BaPt2Ga2 (space group I4/mmm); rev-vdW-DF2; mean density of states in a window of roughly ±0.4 eV centred on EF: 0.545 states/eV per atom